HfGeO$_4$ in P4/mmm
functional: hybrid DFT (HSE06)
calculated smallest valence-to-conduction band gap at the same k-point: 0.683 eV

InGaNAs in P3m1
functional: DFT-PBEsol
mean density of states in a window of roughly ±0.2 eV centred on E$_F$: 0.106 states/eV per atom